crystal  space group  functional  cell volume per atom [Å³ per atom]
NaBeTiTe3  P21/m  r2SCAN+rVV10  26.2